Simulation summary

Formula  Symmetry  Case  Functional  Work function [eV]
MgGaAl2  P4/mmm  (113) surface  r2SCAN  4.0
FeCuAl2  Fm-3m, no. 225  (111) surface  r2SCAN  4.5
La3Bi2Se  P-3m1, no. 164  (10-12) surface  r2SCAN+rVV10  3.2
MnCoSi2  P21, no. 4  (101) surface  r2SCAN  4.8
Ru2GaP  P21  (10-1) surface  r2SCAN+rVV10  5.0
Sc2MnAl3  R-3m, no. 166  (11-23) surface  r2SCAN  3.9
LaPt4Hg  F-43m  (110) surface  LDA  4.6
Ta2VB4  Immm, no. 71  (015) surface  r2SCAN  4.8
ScPd2  I4/mmm, no. 139  (112) surface  r2SCAN  3.8
Zr3Te  I-4, no. 82  (001) surface  r2SCAN  3.2
YHf2Re6  Cmcm  (101) surface  r2SCAN  4.0
MgPtTe  F-43m  (100) surface  r2SCAN+rVV10  4.2
Ti6N5  C2/m  (131) surface  PBEsol  3.0
Pd2Te3  R-3m, no. 166  (0001) surface  r2SCAN+rVV10  4.9
TiNbAl2  Cmmm, no. 65  (111) surface  r2SCAN  4.1
PtCuBe2  P4/mmm  (110) surface  r2SCAN  4.2